First-principles data

Calculations on Cd3ZnTe4 [P1, #1] with GGA-PBEsol yield a formation energy of -0.26 eV per atom.
Calculations on Si11Ge [C2, #5] with r²SCAN yield a formation energy of 0.21 eV per atom.
With MS-B86bl, we obtain for Pd3Y3Si2Ge [P-62m, #189] (remark: doubtful: it includes the strain energy of another functional's geometry) a formation energy of -0.98 eV per atom.
With LAK, we obtain for AlAgCu3Ti [Amm2, #38] (remark: doubtful: it includes the strain energy of another functional's geometry) a formation energy of -0.03 eV per atom.
With HSE06, we obtain for post-perovskite SnCaO3 a formation energy of -2.26 eV per atom.
Calculations on Hg2Cd3ZnS6 [P1, #1] with GGA-PBEsol yield a formation energy of -0.52 eV per atom.
With MACE-MPA-0 (machine-learned potential), we obtain for Al3Ti3Zr2 [F222, #22] a formation energy of -0.30 eV per atom.
Calculations on TaV2Rh3Ni6 [C2/m] with r²SCAN yield a formation energy of -0.32 eV per atom.
With MS-PBEl, we obtain for ZnWSe4 [Pnc2] (remark: doubtful: it includes the strain energy of another functional's geometry) a formation energy of -0.06 eV per atom.
Calculations on AlFeO4 [I41md, #109] with r²SCAN (remark: not the ground state; doubtful: it includes the strain energy of another functional's geometry) yield a formation energy of -2.04 eV per atom.
With rMS-RPBEl, we obtain for Sc6AsP2Sb2Bi [C2/m, #12] (remark: doubtful: it includes the strain energy of another functional's geometry) a formation energy of -1.17 eV per atom.
Calculations on NiAsS [Pca21] with GGA-PBEsol yield a formation energy of -0.42 eV per atom.
With PET-OMAD-S (machine-learned potential), we obtain for InAuZr [P63mc, #186] a formation energy of -0.49 eV per atom.
With OFR2, we obtain for Mg6AuZn [I4/mmm] (remark: doubtful: it includes the strain energy of another functional's geometry) a formation energy of -0.16 eV per atom.
With optB88-vdW, we obtain for Rh4Sc5La [P4/mmm, #123] (remark: doubtful: it includes the strain energy of another functional's geometry) a formation energy of -0.85 eV per atom.
Calculations on Nb2TiAs [I-4, #82] with optPBE-vdW (remark: doubtful: it includes the strain energy of another functional's geometry) yield a formation energy of -0.47 eV per atom.